At the r2SCAN meta-GGA level, the Σ19 (32-50) twin boundary in WC-type MoP (remark: not checked against measurements) shows a γ$_{GB}$ of 1.256 J m⁻² and an areal excess volume of 0.05 Å.
According to r2SCAN meta-GGA, the Σ35 (513)[11-2] symmetric tilt grain boundary in rock-salt TiC (remark: not checked against measurements) has a γ$_{GB}$ of 2.348 J m⁻² and an areal excess volume of 0.24 Å.